Formula  Case  Functional  net spin within the atom's Voronoi cell [electrons]
diamond cubic Si  Fe$_{\mathrm{i}}$–Ga$_{\mathrm{Si}}$ center, charge +1, spin 2, about Cs symmetry, nucleus: Ga with 4 Si at 2.34 to 2.49 Å and 1 Fe at 2.43 Å, part of the defect, 2.43 Å from the atom with the most spin  PBEsol on HSE06 geometries  0.104